r²SCAN on r²SCAN+rVV10 geometries run on pristine palladium (111) substrate, surface Pd atom (bonded to 9 Pd, and to N of the adsorbate; 0.1 Å above the adsorbate-free surface's top heavy atom; one of 2 alike) beside the adsorbed product of the step NH3 → NH2* + H* (NH3 dissociates at a bond to H), coverage = 0.95/nm2 (remark: the product may have lower forms) finished: ground-state q_Bader(Pd) = 0.15 e, Bader charge on Pd in the core-hole state, including the charge of the hole = 0.28 e, spread of the Pd 3d5/2 initial-state shifts across like atoms (highest minus lowest) = 0.07 eV